## (100) wurtzite-derived zinc silicon nitride surface
DD-RSH-CAM, as a correction to r2SCAN results
electron affinity by DD-RSH-CAM: 1.83 eV
ionisation energy by DD-RSH-CAM at the most stable face: 7.34 eV

## (010) orthorhombic MgZnS₂ surface in Pmn2₁, No. 31
DD-RSH-CAM, as a correction to r2SCAN+rVV10 results
remark: about 0.4 eV less on a face of like energy
electron affinity by DD-RSH-CAM: 3.04 eV
ionisation energy by DD-RSH-CAM at the most stable face: 7.83 eV

## GaAl2N3 in Cm, (101) surface
DD-RSH-CAM, as a correction to r2SCAN+rVV10 results
electron affinity by DD-RSH-CAM: 1.59 eV
ionisation energy by DD-RSH-CAM at the most stable face: 7.05 eV

## orthorhombic ZnGeN2 in Pna21, (010) surface
DD-RSH-CAM, as a correction to r2SCAN+rVV10 results
electron affinity by DD-RSH-CAM: 3.33 eV
ionisation energy by DD-RSH-CAM at the most stable face: 7.15 eV